Calculated properties

compound	case	method	remark	result
amorphous In-Ga-Zn oxide (In:Ga:Zn = 1:4:1)	O atom (bonded to 3 Ga at 1.81 to 2.05 Å), defect-free, quenched sample 6	LAK on r2SCAN geometries	such values missed their lab check; a learned potential made the glass	quadrupole coupling C_Q of ¹⁷O 5.18 MHz
low-density a-InGaZnO4 model with ρ = 4.75 g·cm⁻³	O atom (bonded to 2 Ga and 1 Zn; 2.78 Å from the defect) at an O vacancy (charge +2; the missing O was bonded to 2 Ga and 2 Zn; nearest metals Ga at 1.7 Å, Zn at 2.1 Å, Ga at 2.5 Å, Zn at 2.7 Å and Ga at 3.1 Å)	HSE06 on r2SCAN geometries	such values missed their lab check; a learned potential made the glass; includes a lasting rearrangement of the glass	quadrupole coupling C_Q of ¹⁷O 5.31 MHz
amorphous phase of In-Ga-Zn-O with 5:1:6 cation stoichiometry	O atom (bonded to 1 In, 1 Ga and 2 Zn; 2.57 Å from the defect) at an O vacancy with one H 2.7 Å away (charge -1; as H on metal; the missing O was bonded to 2 In and 2 Zn; the metals nearest to the vacant site are In at 1.7 Å, Zn at 1.9 Å, In at 2.0 Å, Zn at 2.7 Å and Ga at 3.6 Å)	r2SCAN	such values missed their lab check; a learned potential made the glass; it may ionize in a larger cell; metals trap two of the electrons, and in HSE06 such forms are almost never as stable as charge +1	quadrupole coupling C_Q of ¹⁷O -3.78 MHz; field-gradient asymmetry η 0.58
amorphous In-Ga oxide (In:Ga = 1:5)	O atom (bonded to 1 In and 2 Ga; 3.51 Å from the defect) at interstitial H (charge -1; as H on metal; nearest metals Ga at 1.6 Å, Ga at 2.9 Å, In at 3.4 Å, In at 3.4 Å and Ga at 3.5 Å)	r2SCAN	such values missed their lab check; a learned potential made the glass; usually not the lowest form at this charge	quadrupole coupling C_Q of ¹⁷O 5.32 MHz; field-gradient asymmetry η 0.30
amorphous In-Ga oxide (In:Ga = 2:1)	O atom (bonded to 4 In; 3.53 Å from the defect) at an O vacancy holding one H (charge -1; as H on metal; the missing O was bonded to 2 In and 1 Ga; nearest metals Ga at 1.9 Å, In at 2.1 Å, In at 2.3 Å, In at 3.2 Å and Ga at 3.3 Å)	r2SCAN	such values missed their lab check; a learned potential made the glass; metals trap two of the electrons, and in HSE06 such forms are almost never as stable as charge +1	quadrupole coupling C_Q of ¹⁷O 3.20 MHz; field-gradient asymmetry η 0.34
amorphous Ga2O3	O atom (bonded to 3 Ga; 2.91 Å from the defect) at an O vacancy holding one H (charge +1; as H on metal; the missing O was bonded to 3 Ga; nearest metals Ga at 2.0 Å, Ga at 2.0 Å, Ga at 2.2 Å, Ga at 3.1 Å and Ga at 3.3 Å)	LAK on r2SCAN geometries	such values missed their lab check; a learned potential made the glass	quadrupole coupling C_Q of ¹⁷O 4.10 MHz
amorphous indium-zinc oxide (5:1 In:Zn)	O atom (bonded to 4 In; 2.70 Å from the defect) at an O vacancy (charge 0; the missing O was bonded to 4 In; nearest metals In at 1.9 Å, In at 1.9 Å, In at 2.3 Å, In at 2.4 Å and In at 3.8 Å)	r2SCAN	such values missed their lab check; a learned potential made the glass; it may ionize in a larger cell	quadrupole coupling C_Q of ¹⁷O 2.87 MHz; field-gradient asymmetry η 0.57
amorphous indium-gallium oxide (1:2 In:Ga)	O atom (bonded to 2 In and 1 Ga; to 3 In and 1 Ga without the defect; 3.18 Å from the defect) at interstitial H (charge -1; as a hydroxyl; nearest metals Ga at 2.3 Å, Ga at 2.5 Å, Ga at 2.5 Å, Ga at 2.6 Å and In at 3.0 Å)	r2SCAN	such values missed their lab check; a learned potential made the glass; metals trap two of the electrons, and in HSE06 such forms are almost never as stable as charge +1; includes a lasting rearrangement of the glass	quadrupole coupling C_Q of ¹⁷O 3.68 MHz; field-gradient asymmetry η 0.42
amorphous phase of In-Ga-Zn-O with 3:1:1 cation stoichiometry	O atom (bonded to 1 In and 2 Ga; to 2 In and 2 Ga without the defect; 3.76 Å from the defect) at interstitial H (charge -1; as a hydroxyl; nearest metals Ga at 2.5 Å, In at 2.6 Å, In at 2.6 Å, Ga at 2.6 Å and In at 3.1 Å)	r2SCAN	such values missed their lab check; a learned potential made the glass; metals trap two of the electrons, and in HSE06 such forms are almost never as stable as charge +1	quadrupole coupling C_Q of ¹⁷O 5.20 MHz; field-gradient asymmetry η 0.32
amorphous phase of In-Ga-Zn-O with 5:1:3 cation stoichiometry	O atom (bonded to 2 In and 1 Zn at 1.95 to 2.12 Å), defect-free, quenched sample 6	r2SCAN with semicore states	such values missed their lab check; a learned potential made the glass	quadrupole coupling C_Q of ¹⁷O 4.56 MHz
amorphous phase of In-Ga-Zn-O with 1:3:2 cation stoichiometry	O atom (bonded to 1 In and 2 Ga; 3.33 Å from the defect) at an O vacancy with one H 2.6 Å away (charge -1; as H on metal; the missing O was bonded to 1 Ga and 3 Zn; the metals nearest to the vacant site are Ga at 1.5 Å, Zn at 1.7 Å, Zn at 1.8 Å, Zn at 3.0 Å and Ga at 3.3 Å)	HSE06 on r2SCAN geometries	such values missed their lab check; a learned potential made the glass; metals trap two of the electrons, and in HSE06 such forms are almost never as stable as charge +1	quadrupole coupling C_Q of ¹⁷O 4.64 MHz
amorphous Ga-Zn oxide (Ga:Zn = 2:1)	O atom (bonded to 2 Ga and 1 Zn; 2.71 Å from the defect) at interstitial H (charge -1; as a hydroxyl; nearest metals Ga at 2.4 Å, Ga at 2.6 Å, Ga at 2.8 Å, Ga at 2.9 Å and Ga at 3.1 Å)	LAK on r2SCAN geometries	such values missed their lab check; a learned potential made the glass; metals trap two of the electrons	quadrupole coupling C_Q of ¹⁷O 4.83 MHz